DFT results

According to r2SCAN+rVV10 with HSE06 band edges, zinc-blende BN(100)/Ge(100) has a VBO (BN − Ge) of -3.69 eV and a CBO (BN − Ge) of 1.43 eV.